Simulation summary

clean Pt(111), one impact of a neutral 4 eV Xe atom, configuration of maximum force on the projectile, approach at 45° from perpendicular, extrapolated incoming path passing two first-layer Pt atoms at 1.08 and 1.87 Å, target temperature 0 K | r2SCAN (remark: not checked against measurements; one trajectory, not a mean) | potential energy U, with U = 0 for the slab at rest and the projectile infinitely far away: 1.58 eV
clean W(100), one impact of a neutral 25 eV He atom, incident along the normal, on a line that passes 0.35 Å from W 1.5 Å below the top and 1.87 Å from W 3.1 Å below the top, slab at 0 K, at the moment of the greatest force on the projectile | RPBE on r2SCAN geometries (remark: not checked against measurements; one trajectory, not a mean) | potential energy U, with U = 0 for the slab at rest and the projectile infinitely far away: 22.08 eV